formula  symmetry  case  functional  remark  result
trigonal AlGaP2  #156  at 8 GPa  GFN1-xTB (tight binding)  without LO-TO splitting  highest zone-center phonon 458 cm⁻¹
alpha-quartz BeF2  #152  -0.75% biaxial strain in the (0001) plane  GW (G0W0 from PBE)  -  calculated smallest direct gap 13.18 eV
In2PI  R3m  -  PET-OMAD-S+D3(BJ) (machine-learned potential)  -  bulk modulus 25 GPa
SnHfS2Se2  -  ultrathin sheet, -1.5% biaxial strain in its plane  LDA  -  work function 6.03 eV